Simulation summary

## MgBi (11$\bar{2}$0) in P$\bar{6}$m2, 7.3 Å slab
LDA results
average DOS within approximately ±0.2 eV of the Fermi level: 0.371 states/eV per atom

## B2 FeRh in Pm-3m, (110) surface, 4.2 Å film
LDA results
average DOS within approximately ±0.2 eV of the Fermi level: 1.110 states/eV per atom
spin polarization near the Fermi level: -36.30 %
maximum spin magnetic moment on a single atom: 3.102 μB

## Hf$_2$Ta$_3$C$_5$ (010) in Immm, 4.5 Å slab
PBEsol results
remark: doubtful
average DOS within approximately ±0.2 eV of the Fermi level: 0.250 states/eV per atom

## RuNi$_7$Si$_4$ (100) in C2/m, 15.2 Å slab
PBEsol results
average DOS within approximately ±0.2 eV of the Fermi level: 0.543 states/eV per atom